Computed values

[PBEsol] Cu2CrSiSe4 (space group Pmn21): density of states within about 0.4 eV of the Fermi energy = 0.386 states/eV per atom, spin polarization near E_F = 98.60 %, maximum site-projected spin moment = 3.325 μ_B
[PBEsol] CuAgGeS3 (space group Cm), -0.75% biaxial strain in the (001) plane: unit-cell edge length a = 12.49 Å, lattice parameter b = 3.759 Å, lattice parameter c = 5.539 Å, mass per unit volume = 4.816 g/cm³, mean distance to the closest neighbouring atom = 2.265 Å, minimum first-shell distance around Ag = 2.479 Å
[r2SCAN] Ta4Pt5Pd (space group P4/mmm), +3% uniaxial strain along [100]: volume = 16.2 Å³/atom
[r2SCAN+D3(BJ)] V2ReS3Se3 (space group Cm): volume = 18.6 Å³/atom
[PBEsol] NbV4Ni (space group F-43m): density of states within about 0.2 eV of the Fermi energy = 1.378 states/eV per atom, VRH shear modulus G = 57.67 GPa, Hill Young's modulus E_H = 156.6 GPa, elastic tensor component C11 = 252.3 GPa, elastic tensor component C12 = 148.9 GPa, elastic tensor component C44 = 62.04 GPa
[r2SCAN] TaCuB (space group Cmcm), at 8 GPa: density of states within about 0.2 eV of the Fermi energy = 0.335 states/eV per atom
[revTPSS] BaAl2NbO6 (space group I-42m), at 2 GPa: density of states within about 0.2 eV of the Fermi energy = 0.513 states/eV per atom
[PBEsol] Cr5Ir (space group P4/mmm), same cell size and shape as Co5Ir: density of states within about 0.2 eV of the Fermi energy = 1.208 states/eV per atom
[rev-vdW-DF2] Ge3N (space group Cmmm): lowest optical-branch frequency at the BZ center (negative for an imaginary mode) = -142.8 cm⁻¹
[HSE06] LaRu12B6 (space group R-3m): volume = 12.3 Å³/atom
[PBEsol] YIr2Si2 (space group P4/nmm), -1.2% uniaxial deformation along [001]: density of states within about 0.2 eV of the Fermi energy = 0.484 states/eV per atom, ΔE vs. the undeformed cell = 1.408 meV atom⁻¹, uniaxial stress (tension positive) = -2.281 GPa
[MACE-MPA-0+D3(BJ) (machine-learned potential)] AlGa3TeSeS2 (space group P1): volume = 24.4 Å³/atom
[BEEF-vdW] Sc4Pd3Zn (space group P4/mmm): formation enthalpy = -0.74 eV/atom
[HSE06] Zr4C2NO (space group Imma) (remark: doubtful: it includes the strain energy of another functional's geometry): E − E(Cmmm ordering) = -19.54 meV atom⁻¹
[SevenNet-0 (machine-learned potential)] Ta4VFe (space group C2/m): lowest optical-branch frequency at the BZ center (negative for an imaginary mode) = 71.40 cm⁻¹
[HSE06] PuSe2 (space group P4/nmm), +1% biaxial strain in the (001) plane: net spin moment = 1.65 μB per atom
[PBEsol] CuCoSb2O7 (space group C2), at 8 GPa (remark: doubtful): volume = 11.1 Å³/atom
[HSE06+D3(BJ)] In2S2Te (space group R3m): density of states within about 0.2 eV of the Fermi energy = 0.165 states/eV per atom
[PET-OMat-S (machine-learned potential)] Pt2CoNiAl6 (space group Pm), biaxially strained by +4.5% in the (001) plane: volume = 15.9 Å³/atom
[HSE06] PbZn4S3Se2 (space group Imm2) (remark: doubtful): average electron effective mass = 0.79 m₀
[PET-OMat-S (machine-learned potential)] RuCo3GeSi3 (space group R3), biaxially strained by -3% in the (0001) plane: ΔE vs. the undeformed cell = 24.48 meV atom⁻¹, direction-averaged in-plane stress σ_ip (positive for tension) = -11.40 GPa
[r2SCAN] CaGa2 (space group R-3m): mass per unit volume = 4.048 g/cm³, mean distance to the closest neighbouring atom = 2.794 Å, unit-cell edge length a = 3.813 Å, lattice parameter c = 17.55 Å, mean bond length between the Ga site and its 7 nearest neighbours = 2.984 Å
[r2SCAN] Pb2Zn3S5 (space group R3m): calculated minimum direct band gap = 1.273 eV
[PBEsol] RhAsS (space group Pmn21): 50th-percentile optical transition energy = 3.077 eV
[PBEsol] AgCd2AlSe4 (space group P1), P1 ordering, 54% unlike pairs: formation enthalpy = -0.51 eV/atom
[N12-SX] Mg3MnO4 (space group Cmmm): net spin moment = 0.00 μB per atom
[HSE06] ordered Ga0.25Al0.75Sb0.25As0.75 (space group P3m1), biaxially strained by +2.4% in the (0001) plane: calculated bandgap energy = 0.53 eV
[HSE06] Sr2Pt3LiSb4 (space group P-4m2): volume = 23.4 Å³/atom
[r2SCAN] Hf3Pt2FeAl3 (space group P-62m): spin polarization near E_F = -21.58 %, maximum site-projected spin moment = 1.562 μ_B
[r2SCAN] LaAu4In2 (space group I4/mmm): volume = 21.2 Å³/atom
[PET-OMat-S (machine-learned potential)] Ba3Y2MoO9 (space group P-3m1): VRH shear modulus G = 64.29 GPa, Hill Young's modulus E_H = 162.5 GPa, elastic tensor component C11 = 198.4 GPa, elastic tensor component C12 = 71.53 GPa, elastic tensor component C13 = 73.68 GPa, elastic tensor component C33 = 197.7 GPa
[PET-OMat-S (machine-learned potential)] Mn2FeRh2CoAl2 (space group P-4m2): compression modulus = 158 GPa